## amorphous In-Zn-O with In:Zn = 1:1, O atom (bonded to 2 In and 2 Zn; 2.79 Å from the defect) at an O vacancy holding one H (charge -1; as H on metal; the missing O was bonded to 1 In and 2 Zn; nearest metals Zn at 1.8 Å, In at 2.4 Å, Zn at 2.4 Å, In at 3.4 Å and Zn at 3.7 Å)
DFT-r2SCAN results
remark: such values missed their lab check; a learned potential made the glass; it may ionize in a larger cell; metals trap two of the electrons, and in HSE06 such forms are almost never as stable as charge +1
quadrupole coupling C_Q of ¹⁷O: -3.61 MHz
field-gradient asymmetry η: 0.39

## amorphous oxide with a metal composition of In:Ga:Zn = 2:1:3, O atom (bonded to 1 In, 1 Ga and 2 Zn; 2.98 Å from the defect) at an O vacancy with one H 2.6 Å away (charge -1; as H on metal; the missing O was bonded to 3 In and 1 Zn; the metals nearest to the vacant site are In at 1.8 Å, Zn at 2.3 Å, In at 2.3 Å, In at 2.6 Å and Zn at 2.8 Å)
HSE06 on r2SCAN geometries results
remark: such values missed their lab check; a learned potential made the glass; it may ionize in a larger cell; metals trap two of the electrons, and in HSE06 such forms are almost never as stable as charge +1; the sign means little, as η is near 1
quadrupole coupling C_Q of ¹⁷O: -2.26 MHz

## amorphous Ga-Zn-O with Ga:Zn = 2:1, O atom (bonded to 2 Ga and 1 Zn; 3.03 Å from the defect) at an O vacancy holding one H (charge +1; as H on metal; the missing O was bonded to 2 Ga and 1 Zn; nearest metals Ga at 1.6 Å, Zn at 1.9 Å, Ga at 2.1 Å, Zn at 3.4 Å and Zn at 3.7 Å)
DFT-r2SCAN results
remark: such values missed their lab check; a learned potential made the glass
quadrupole coupling C_Q of ¹⁷O: -4.95 MHz
field-gradient asymmetry η: 0.83

## amorphous In-Zn-O with In:Zn = 1:2, O atom (bonded to 4 In at 2.13 to 2.27 Å), defect-free, melt-quenched sample 3
HSE06 on r2SCAN geometries results
remark: such values missed their lab check; a learned potential made the glass
quadrupole coupling C_Q of ¹⁷O: 1.96 MHz

## amorphous In-Zn oxide (In:Zn = 5:1), O atom (bonded to 3 In; 3.74 Å from the defect) at interstitial H (charge +1; as a hydroxyl; nearest metals Zn at 2.4 Å, In at 2.7 Å, In at 2.8 Å, In at 3.0 Å and In at 3.5 Å)
HSE06 on r2SCAN geometries results
remark: such values missed their lab check; a learned potential made the glass
quadrupole coupling C_Q of ¹⁷O: 5.78 MHz

## amorphous InGaZnO4 of low density (5.53 g/cm³), O atom (bonded to 1 Ga and 2 Zn; 3.21 Å from the defect) (the lower in coupling of 2 such) at two interstitial H from a split H2 (charge 0; as one H on metal and a hydroxyl; the metals nearest to either H are Zn at 1.7 Å, Zn at 1.7 Å, Zn at 2.3 Å, Ga at 2.4 Å and Ga at 2.6 Å)
LAK on r2SCAN geometries results
remark: such values missed their lab check; a learned potential made the glass
quadrupole coupling C_Q of ¹⁷O: 3.23 MHz

## amorphous oxide with a metal composition of In:Ga:Zn = 2:3:1, O atom (bonded to 2 In and 2 Ga; to 2 In and 1 Ga without the defect; 3.32 Å from the defect) at an O vacancy with one H 3.4 Å away (charge -1; as H on metal; the missing O was bonded to 2 In, 1 Ga and 1 Zn; the metals nearest to the vacant site are In at 1.5 Å, In at 1.8 Å, In at 2.6 Å, In at 2.8 Å and Ga at 3.4 Å)
HSE06 on r2SCAN geometries results
remark: such values missed their lab check; a learned potential made the glass; metals trap two of the electrons, and in HSE06 such forms are almost never as stable as charge +1
quadrupole coupling C_Q of ¹⁷O: -3.63 MHz

## amorphous oxide with a metal composition of In:Ga:Zn = 1:2:1, O atom (bonded to 1 In, 1 Ga and 1 Zn; 3.92 Å from the defect) at an O vacancy holding two H (charge 0; as two H on metals; the missing O was bonded to 2 In, 1 Ga and 1 Zn; nearest metals Zn at 2.1 Å, In at 2.2 Å, Ga at 2.3 Å, In at 2.4 Å and In at 3.3 Å)
LAK on r2SCAN geometries results
remark: such values missed their lab check; a learned potential made the glass
quadrupole coupling C_Q of ¹⁷O: 3.34 MHz

## amorphous In-Ga-Zn oxide (In:Ga:Zn = 1:3:6), O atom (bonded to 1 In, 1 Ga and 1 Zn at 1.84 to 2.12 Å) (the lower in coupling of 2 such), defect-free, quenched sample 5
DFT-r2SCAN results
remark: such values missed their lab check; a learned potential made the glass
quadrupole coupling C_Q of ¹⁷O: 4.95 MHz
field-gradient asymmetry η: 0.41

## amorphous In-Ga-Zn oxide (In:Ga:Zn = 3:2:1), O atom (bonded to 2 In and 1 Ga; 3.70 Å from the defect) at interstitial H (charge -1; as a hydroxyl; nearest metals Ga at 2.5 Å, In at 2.6 Å, Zn at 2.6 Å, Zn at 3.0 Å and In at 3.1 Å)
HSE06 on r2SCAN geometries results
remark: such values missed their lab check; a learned potential made the glass; it may ionize in a larger cell; metals trap two of the electrons, and in HSE06 such forms are almost never as stable as charge +1; includes a lasting rearrangement of the glass
quadrupole coupling C_Q of ¹⁷O: 4.93 MHz

## amorphous oxide with a metal composition of In:Ga:Zn = 10:1:1, O atom (bonded to 4 In at 2.12 to 2.20 Å), defect-free, melt-quenched sample 7
HSE06 on r2SCAN geometries results
remark: such values missed their lab check; a learned potential made the glass; the sign means little, as η is near 1
quadrupole coupling C_Q of ¹⁷O: 1.65 MHz

## amorphous Ga-Zn-O with Ga:Zn = 1:5, O atom (bonded to 1 Ga and 2 Zn at 1.87 to 2.00 Å), defect-free, melt-quenched sample 5
HSE06 on r2SCAN geometries results
remark: such values missed their lab check; a learned potential made the glass
quadrupole coupling C_Q of ¹⁷O: 5.18 MHz

## amorphous In-Ga-O with In:Ga = 1:5, O atom (bonded to 1 In and 2 Ga; 3.99 Å from the defect) at an O vacancy holding one H (charge -1; as H on metal; the missing O was bonded to 1 In and 2 Ga; nearest metals Ga at 1.8 Å, In at 2.1 Å, Ga at 2.1 Å, Ga at 3.4 Å and Ga at 3.6 Å)
DFT-r2SCAN results
remark: such values missed their lab check; a learned potential made the glass; metals trap two of the electrons, and in HSE06 such forms are almost never as stable as charge +1
quadrupole coupling C_Q of ¹⁷O: 5.41 MHz
field-gradient asymmetry η: 0.48

## amorphous In-Ga-O with In:Ga = 3:1, O atom (bonded to 4 In; 3.97 Å from the defect) at interstitial H (charge +1; as a hydroxyl; nearest metals Ga at 2.5 Å, In at 2.5 Å, Ga at 2.7 Å, In at 2.7 Å and Ga at 3.0 Å)
DFT-r2SCAN results
remark: such values missed their lab check; a learned potential made the glass; includes a lasting rearrangement of the glass
quadrupole coupling C_Q of ¹⁷O: 2.37 MHz
field-gradient asymmetry η: 0.39

## amorphous In-Ga-O with In:Ga = 2:1, O atom (bonded to 3 In and 1 Ga at 1.96 to 2.28 Å), defect-free, melt-quenched sample 4
HSE06 on r2SCAN geometries results
remark: such values missed their lab check; a learned potential made the glass
quadrupole coupling C_Q of ¹⁷O: -2.17 MHz

## amorphous In-Ga-Zn oxide (In:Ga:Zn = 1:4:1), O atom (bonded to 3 Ga; 1.97 Å from the defect) at interstitial H (charge +1; as a hydroxyl; nearest metals Ga at 2.5 Å, Ga at 2.6 Å, Ga at 2.6 Å, Ga at 3.1 Å and Ga at 3.2 Å)
DFT-r2SCAN results
remark: such values missed their lab check; a learned potential made the glass
quadrupole coupling C_Q of ¹⁷O: 4.87 MHz
field-gradient asymmetry η: 0.39